| crystal | space group | system | theory | result |
|---|---|---|---|---|
| W4S6TeSe | Pm | - | PET-MAD-S 1.6+D3(BJ) (machine-learned potential) | shear modulus (VRH average) 36.39 GPa; E_Hill 90.88 GPa; maximum zone-centre phonon frequency ω_max of the modelled cell 423.9 cm⁻¹; mixing energy relative to W2S3Te and W2S3Se in the R3m structure -3.988 meV per atom; ν_VRH 0.249 |
| Hf2TiS6 | - | V_{S}^{0} in a sheet, 36-atom cell | HISS | conduction band minimum below the vacuum level 5.05 eV |